Computed values

formula  symmetry  case  theory  remark  ¹⁷O quadrupolar coupling constant C<sub>Q</sub> [MHz]  ∫(ρ↑ − ρ↓) dV over the atom's Voronoi cell [electrons]
monoclinic HfO<sub>2</sub>  P2<sub>1</sub>/c  Ca<sub>Hf</sub>–Si<sub>Hf</sub> complex, charge -1, spin 1/2, about C1 symmetry, nucleus: O with 1 Si at 1.73 Å, 1 Hf at 2.24 Å and 1 Ca at 2.78 Å, with the most spin  r²SCAN on HSE06 geometries  this charge is never the stable one  7.76  0.477